Benchmark for D022 TaAl3

### Formation energy
| source | value | notes |
|---|---|---|
| r2SCAN+D3 | -0.377 eV/atom | calculated |
| LDA | -0.335 eV/atom | calculated |
| BEEF-vdW, with its ensemble's spread | -0.325 eV/atom | calculated |
| GGA-PBEsol | -0.322 eV/atom | calculated |
| r2SCAN0 | -0.469 eV/atom | calculated |
| HSE | -0.4 eV/atom | calculated |
| MS2 | -0.317 eV/atom | calculated |
| r²SCAN | -0.369 eV/atom | calculated |
| MACE-MPA-0 (machine-learned potential) | -0.338 eV/atom | calculated |
| RPBE | -0.309 eV/atom | calculated |
| rSCAN | -0.375 eV/atom | calculated |
| PBE0 | -0.437 eV/atom | calculated |
| PET-OMATPES (a learned potential that was trained on r2SCAN), at its own relaxed structure and not DFT's | -0.379 eV/atom | calculated |
| HSE06+D3 | -0.421 eV/atom | calculated |
| measured | -95.3 kJ/mol, or -0.247 eV/atom | formation enthalpy, 298 K, Knudsen effusion mass spectrometry |
| measured | -26.1 kcal/mol, or -0.283 eV/atom | formation enthalpy, 298 K |

### Lattice constant a
| source | value | notes |
|---|---|---|
| PBE0 | 3.833 Å | calculated |
| LDA | 3.796 Å | calculated |
| r2SCANh | 3.829 Å | calculated |
| GGA-PBE | 3.859 Å | calculated |
| r²SCAN | 3.836 Å | calculated |
| SCAN | 3.823 Å | calculated |
| LAK | 3.855 Å | calculated |
| GGA-PBEsol | 3.83 Å | calculated |
| OFR2 | 3.826 Å | calculated |
| rev-vdW-DF2 | 3.845 Å | calculated |
| r2SCAN+D4 | 3.826 Å | calculated |
| optB86b-vdW | 3.845 Å | calculated |
| HSE | 3.829 Å | calculated |
| HSEsol | 3.815 Å | calculated |
| measured | 3.842 Å | D022 |

### Cohesive energy
| source | value | notes |
|---|---|---|
| GGA-PBE | 4.92 eV/atom | calculated |
| r²SCAN | 5.05 eV/atom | calculated |
| r2SCAN+rVV10 | 5.25 eV/atom | calculated |
| RPA, on the r2SCAN structure | 4.79 eV/atom | calculated |
| measured | 4.79 eV per atom | DO22, derived from heat of formation |

### Lattice thermal conductivity at 300 K
| source | value | notes |
|---|---|---|
| r²SCAN | 24 W/(m K) | calculated |
| measured | 11.4 W/(m K) | thermal conductivity |